Calculated properties

L10 PdAu was studied in DFT (PBE) (remark: doubtful: it includes the strain energy of another functional's geometry), where its ΔH_mix from the Fm3̄m end members Pd and Au equals -81.85 meV per atom.